crystal; symmetry; method; result
Ca2Pt7HgP3; I-4m2; the bands' velocities (r2SCAN, with PBEsol's spin-orbit correction); unscreened free-carrier plasma energy (r2SCAN meta-GGA, any SOC correction included) 2.32 eV
CaSn4Te5; R-3m; r2SCAN+rVV10; "crystal density 5.98 g/cc; decomposition energy (negative if stable) 27 meV atom⁻¹; E_coh per atom 3.45 eV/atom"